Simulation summary

[r2SCAN-D4//ωB97X-D3(BJ)] the gas-phase oxidative addition RhCp(CO) + HBr → RhHCpBr(CO) (remark: the same calculation in ωB97M-V missed its lab check on transition metals' reaction enthalpies): reaction enthalpy at 298 K = -201.0 kJ/mol